First-principles data

1. CaLa2C (space group P-3m1), gap: HSE06: an index that was given by hand (remark: with an index that was given by hand) mask's difference in best focus between two pitches 14.7 nm, thickness for an optical density of 3 at 193 nm 70 nm, contrast of the mask's dense lines 94.0 %, film's refractive index n at 193 nm 0.92, film's extinction coefficient k at 193 nm 1.62
2. Y6As5 (space group C2/m), gap: HSE06: Meep, on PBEsol mask's difference in best focus between two pitches 7.7 nm, contrast of the mask's dense lines 93.9 %
3. Sr2CuCoN2 (space group P4_2/mnm), gap: HSE06: Meep, on r2SCAN mask's difference in best focus between two pitches 6.7 nm, contrast of the mask's dense lines 99.4 %
4. RuTaO4 (space group C2/m), gap: HSE06: Meep, on r2SCAN mask's difference in best focus between two pitches 9.6 nm, contrast of the mask's dense lines 99.8 %
5. PbHoCuSe3 (space group Pnma), gap: HSE06: Meep, on r2SCAN+rVV10 with the gap of HSE06 mask's difference in best focus between two pitches 7.7 nm, contrast of the mask's dense lines 93.8 %
6. Ca2CoRu3Si4 (space group P-4m2), gap: HSE06: Meep, on r2SCAN mask's difference in best focus between two pitches 5.8 nm, contrast of the mask's dense lines 98.2 %
7. LaSc4Te6 (space group Cmcm), gap: HSE06: an index that was given by hand (remark: with an index that was given by hand) mask's difference in best focus between two pitches 11.0 nm, thickness for an optical density of 3 at 193 nm 56 nm, contrast of the mask's dense lines 93.3 %, film's refractive index n at 193 nm 1.23, film's extinction coefficient k at 193 nm 1.98
8. V5Cr (space group Cmmm), gap: HSE06: Meep, on r2SCAN mask's difference in best focus between two pitches 17.0 nm, contrast of the mask's dense lines 92.7 %
9. V12CrSi3 (space group Pmmm), gap: HSE06: an index that was given by hand (remark: with an index that was given by hand) mask's difference in best focus between two pitches 10.1 nm, thickness for an optical density of 3 at 193 nm 46 nm, contrast of the mask's dense lines 92.5 %, film's refractive index n at 193 nm 1.39, film's extinction coefficient k at 193 nm 2.39
10. Hf4GaN2 (space group Cmcm), gap: HSE06: Meep, on r2SCAN mask's difference in best focus between two pitches 5.5 nm, contrast of the mask's dense lines 97.5 %
11. V5C2 (space group C2/c), gap: HSE06: Meep, on r2SCAN mask's difference in best focus between two pitches 7.1 nm, contrast of the mask's dense lines 92.9 %
12. MnCo5Al4 (space group P4/mmm), gap: HSE06: Meep, on r2SCAN mask's difference in best focus between two pitches 5.6 nm, contrast of the mask's dense lines 97.0 %
13. GdFe5Si3 (space group P4/mmm), gap: HSE06: an index that was given by hand (remark: with an index that was given by hand) mask's difference in best focus between two pitches 10.8 nm, thickness for an optical density of 3 at 193 nm 59 nm, contrast of the mask's dense lines 94.0 %, film's refractive index n at 193 nm 1.25, film's extinction coefficient k at 193 nm 1.87
14. Pd3AgBi (space group P2_1/m), gap: HSE06: Meep, on PBEsol mask's difference in best focus between two pitches 7.9 nm, contrast of the mask's dense lines 95.7 %
15. Ti3IrO (space group Cmcm), gap: HSE06: an index that was given by hand (remark: with an index that was given by hand) mask's difference in best focus between two pitches 10.2 nm, thickness for an optical density of 3 at 193 nm 55 nm, contrast of the mask's dense lines 93.8 %, film's refractive index n at 193 nm 1.32, film's extinction coefficient k at 193 nm 1.99
16. Sc5O (space group C2/c), gap: HSE06: an index that was given by hand (remark: with an index that was given by hand) mask's difference in best focus between two pitches 12.7 nm, thickness for an optical density of 3 at 193 nm 60 nm, contrast of the mask's dense lines 99.2 %, film's refractive index n at 193 nm 3.30, film's extinction coefficient k at 193 nm 1.66
17. V12Ge3Sb (space group Pmmm), gap: HSE06: Meep, on PBEsol mask's difference in best focus between two pitches 6.2 nm, contrast of the mask's dense lines 94.7 %
18. TiNb2C3 (space group C2/m), gap: HSE06: Meep, on r2SCAN mask's difference in best focus between two pitches 5.9 nm, contrast of the mask's dense lines 94.2 %
19. SrZn2Sb2 (space group P-3m1), gap: HSE06: Meep, on r2SCAN mask's difference in best focus between two pitches 15.7 nm, contrast of the mask's dense lines 92.6 %
20. Nb2MoB2 (space group P4/mbm), gap: HSE06: an index that was given by hand (remark: with an index that was given by hand) mask's difference in best focus between two pitches 8.6 nm, thickness for an optical density of 3 at 193 nm 43 nm, contrast of the mask's dense lines 92.9 %, film's refractive index n at 193 nm 1.62, film's extinction coefficient k at 193 nm 2.47